Formula	Space group	Case	Method	Remark	Result
ordered Cd₀.₂₅Zn₀.₇₅S	P4̄3m, cubic	point defect V(Cd)	r2SCAN with HSE06 band edges	further charges may be stable	luminescence band width at 300 K for capture of an electron by the defect with charge -1 0.38 eV
cubic Sc2O3	Ia-3	interstitial Mg	hybrid DFT (HSE06)	further charges may be stable	PL FWHM (300 K, hole capture, initial charge +1) 0.66 eV